At the r2SCAN+rVV10 level, a free-standing (111) film of 4 cation layers cut from brookite (Pbca) TiO2 (indexed on a 9.2 × 5.4 × 5.1 Å cell, bare) (remark: not checked against measurements) shows an in-plane surface stress τ in the direction of the 7.47 Å cell vector (positive in tension) of 0.75 N/m, a diagonal component of the surface stress tensor perpendicular to the 7.47 Å lattice vector (tension taken as positive) of -0.31 N/m and an absolute shear surface stress along the 7.47 Å lattice vector of 0.23 N/m.